At the TASK level, a W dopant on a Mo site ($\mathrm{W_{Mo}}$) in hexagonal MoReSn$_{2}$S$_{8}$ [P$\bar{6}$m2, hexagonal] (1 in 4) (remark: doubtful: the cells may differ in a second way, such as a distortion that only some of them made, so their differences needn't come from the stated change) shows a mean density of states in a window of roughly ±0.4 eV centred on E$_{F}$ of 0.172 states/eV per atom.

According to PBEsol, the (100) surface of tetragonal PuOF [P4/nmm, tetragonal] (7.8 Å film) has a surface energy γ of 0.88 J m-2.

At the PBEsol level, a neutral Ni antisite on the Co site ($\mathrm{Ni_{Co}}$) in cubic CoNiCuSi [F$\bar{4}$3m, cubic] (32-atom cell, from the pure elements) shows a formation energy of -0.12 eV.

According to HSE06, a Mn dopant on a Cr site ($\mathrm{Mn_{Cr}}$) in cubic HfNbCr$_{4}$ [F$\bar{4}$3m, cubic] (1 in 16) has a mean density of states in a window of roughly ±0.4 eV centred on E$_{F}$ of 0.438 states/eV per atom.

At the r²SCAN level, an Ag dopant on a Si site ($\mathrm{Ag_{Si}}$) (next to 3 Co and 6 Ti) in hexagonal TiCoSi [P$\bar{6}$2m, hexagonal] (1 in 9) shows a unit-cell edge length a of 6.128 Å, a unit-cell parameter c of 3.586 Å, a doped-site bond distance d$_{avg}$, averaged over the 9 nearest neighbours of 2.605 Å and a relative change in volume per atom of 1.983 %.

At the optB88-vdW level, tetragonal Sn$_{5}$Ge$_{7}$ [P$\bar{4}$m2, tetragonal] shows a mean density of states in a window of roughly ±0.4 eV centred on E$_{F}$ of 0.119 states/eV per atom.

At the r²SCAN level, the (010) surface of monoclinic HgZn$_{4}$SeTe$_{4}$ [Cm, monoclinic] (8.6 Å film) shows a surface energy γ of 0.26 J m-2.

According to HSE06, the (10-10) surface of CoNi3 [R-3m] (5.6 Å film) (remark: doubtful: the cells may be in different spin or electronic states, so their differences needn't come from the stated change) has a work function Φ of 4.12 eV.

According to HSE06+D3(BJ), a sheet of TaSnS4 [C2/m] (1 layer) has a calculated band gap of 0.00 eV.

At the HSE06 level, the neutral Y vacancy ($\mathrm{V_{Y}}$) (5-fold site) in rhombohedral Y$_{8}$GeSe$_{3}$S$_{3}$ [R$\bar{3}$m, rhombohedral] (30-atom cell, from the pure elements) (remark: doubtful: it includes the strain energy of another functional's geometry) shows a formation energy of 2.34 eV.

At the HSE06 level, orthorhombic HfZrVN$_{3}$ [Imm2, orthorhombic] shows a mean density of states in a window of roughly ±0.2 eV centred on E$_{F}$ of 0.147 states/eV per atom, a spin polarisation of the electronic states near the Fermi level of -31.40 % and a largest local spin magnetic moment μ$_{spin}$ of 2.103 Bohr magnetons.

According to HSE06, a Ba dopant on a Rb site ($\mathrm{Ba_{Rb}}$) in triclinic Rb$_{2}$Cu$_{2}$ZrS$_{4}$ [P$\bar{1}$, triclinic] (1 in 6) has a calculated widest band gap in the vicinity of the Fermi level of 0.730 eV and a calculated energy separation between the highest filled and lowest empty states of 0.000 eV.

According to PBEsol, S substituting for Ni (site 1 of 2) in BaNi4O8 [R-3m] (1 in 8) has a mean density of states in a window of roughly ±0.4 eV centred on E$_{F}$ of 0.497 states/eV per atom, a spin polarisation of the electronic states near the Fermi level of 54.07 %, a net μ$_{spin}$ per cell of 5.973 Bohr magnetons and a largest local spin magnetic moment μ$_{spin}$ of 1.004 Bohr magnetons.

At the r²SCAN level, monoclinic Ta$_{8}$Au [C2/m, monoclinic] shows a unit-cell edge length a of 10.26 Å, a lattice parameter b of 9.660 Å, a unit-cell parameter c of 3.450 Å, a ρ of 16.96 g/cc, a ⟨d$_{NN}$⟩ of 2.838 Å and a mean nearest-neighbour (NN) distance of gold for a coordination number of 14 of 3.055 Å.

According to HSE06, the (10$\bar{1}$0) surface of trigonal MnIr$_{3}$Al$_{2}$ [P$\bar{3}$m1, trigonal] (7.3 Å film) has a net magnetic moment μ of 0.75 μB per atom.

According to HSE06, the neutral Se vacancy ($\mathrm{V_{Se}}$) in shandite Co$_{3}$Sn$_{2}$Se$_{2}$ (28-atom cell, from the pure elements) (remark: doubtful: it includes the strain energy of another functional's geometry) has a formation energy of 2.04 eV.